First-principles data

| Compound | Symmetry | Theory | Distance between the nearest rhenium and silicon atoms [Å] | Distance between the nearest yttrium and silicon atoms [Å] |
|---|---|---|---|---|
| Y2Re3Si5 | P4/mnc, no. 128 | r²SCAN | 2.46 | 2.84 |